Computed values

Task: estimate the PET-OMat-S (machine-learned potential) result for ordered Sn0.25Si0.75 in P-4m2 (+2.25% strain applied along the [110] axis).
Answer: energy relative to the unstrained cell 3.251 meV/atom and uniaxial stress, positive in tension 1.980 GPa

Task: estimate the MACE-MPA-0 (machine-learned potential) result for VPtTe4 in P2/m (+2.4% (001) biaxial strain, out-of-plane dimension fixed).
Answer: energy relative to the unstrained cell 6.638 meV/atom and mean in-plane stress, positive in tension 1.513 GPa

Task: estimate the DFT-LDA result for NaMgP in P63mc (+2.25% biaxial strain in the (0001) plane, other dimensions held).
Answer: energy relative to the unstrained cell 8.921 meV/atom and mean in-plane stress, positive in tension 2.757 GPa

Task: estimate the PET-OMat-S (machine-learned potential) result for In2Ga2AlN5 in R3m (+3% strain along [11-20], no Poisson relaxation).
Answer: energy relative to the unstrained cell 7.874 meV/atom and uniaxial stress, positive in tension 7.982 GPa

Task: estimate the CHGNet 0.3.0+D3(BJ) (machine-learned potential) result for orthorhombic ZnGeN2 ((001) in-plane biaxial strain of +1.2%).
Answer: energy relative to the unstrained cell 2.576 meV/atom and mean in-plane stress, positive in tension 3.021 GPa

Q: What does DFT (PBE) give for LiLaBi2O7 in I-4m2 (+1.8% [100]/[001] shear strain)?
A: The energy relative to the unstrained cell is 0.315 meV/atom and the shear stress is 0.350 GPa.

Task: estimate the DFT (r2SCAN) result for ordered Ge0.25Si0.75 in Cmcm (+4.5% strain along [001], no Poisson relaxation).
Answer: energy relative to the unstrained cell 22.61 meV/atom and uniaxial stress, positive in tension 7.553 GPa

Q: What does PET-OMAD-S (machine-learned potential) give for ZrTa4C5 in R-3m ((0001) in-plane biaxial strain of +3%)?
A: The energy relative to the unstrained cell is 28.33 meV/atom and the mean in-plane stress, positive in tension is 13.52 GPa.

Q: What does rev-vdW-DF2 give for GeBi3SbTe7 in P3m1 ((0001) in-plane biaxial strain of +1.5%)?
A: The energy relative to the unstrained cell is 2.715 meV/atom and the mean in-plane stress, positive in tension is 0.942 GPa.

Task: estimate the rigid-ion Morse (force field) result for GeSi2O6 in C2 (-2% strain applied along the [100] axis).
Answer: energy relative to the unstrained cell 0.990 meV/atom and uniaxial stress, positive in tension -1.127 GPa

Q: What does PET-MAD-S 1.6 (machine-learned potential) give for α-Na2MoO4 ((111) in-plane biaxial strain of -1.5%)?
A: The energy relative to the unstrained cell is 1.943 meV/atom and the mean in-plane stress, positive in tension is -1.601 GPa.

Q: What does PET-OMat-S+D3(BJ) (machine-learned potential) give for Ge3SiO8 in Immm (-2.4% uniaxial strain along [100])?
A: The energy relative to the unstrained cell is 7.683 meV/atom and the uniaxial stress, positive in tension is -11.40 GPa.